Simulation summary

hydroxylated monoclinic ZrO₂(1̄11) surface (4.5 bridging OH/nm²), Se atom (in HSe; bonded to H, and to Zr of the surface; accepting 2 H bonds from O) of reacted H2Se (split into HSe (on Zr) and H (on O)), 0.75 nm⁻² coverage by r2SCAN ΔSCF on r2SCAN+rVV10 geometries (remark: not checked against measurements; other products may be lower) -> Se 3d5/2 BE shift from Se with 2 bonded H neighbors in H₂Se vapor -3.63 eV, initial-state contribution to the selenium 3d5/2 chemical shift from selenium with 2 bonded hydrogen neighbours in H₂Se vapour -1.35 eV, Se 3d5/2 core-level shift minus its initial-state part, relative to Se bonded to 2 H in gas-phase H₂Se -2.28 eV